wurtzite GaN (P63mc), Cd on Ga's site next to Mg on Ga's site, charge -1, spin 1/2, about Cs symmetry, nucleus: Ga with 4 N at 1.93 to 1.96 Å, 5.12 Å from the atom with the most spin, mean of 2 alike; HSE06 hybrid DFT (remark: the isotropic part lacks core polarization); isotropic hf interaction constant a of ⁶⁹Ga: -9.65 MHz; axial hyperfine coupling constant b of ⁶⁹Ga (with A∥ = a + 2b): 1.74 MHz
β-gallium oxide, substitutional Li impurity at the Ga site, charge 0, spin 1, on the Ga site with 4 O at a mean 1.84 Å, about C1 symmetry, nucleus: Ga with 4 O at 1.82 to 1.89 Å, 3.54 Å from the atom with the most spin; DD-PBE0 on HSE06 geometries (remark: the isotropic part lacks core polarization); isotropic hf interaction constant a of ⁶⁹Ga: -40.1 MHz; axial hyperfine coupling constant b of ⁶⁹Ga (with A∥ = a + 2b): 0.68 MHz